bare bixbyite In2O3(111), surface In atom (bonded to 4 O, and to 2 F of the adsorbate; 1.2 Å below the adsorbate-free surface's top heavy atom) beside reacted F2 (split into 2 × F (on In)), coverage 0.56 per nm² by r2SCAN+rVV10 (remark: other products may be lower) => shortest bond length In-O 2.06 Å, longest bond length In-O 2.25 Å, shortest bond length In-F (to the adsorbate) 2.12 Å, longest bond length In-F (to the adsorbate) 2.26 Å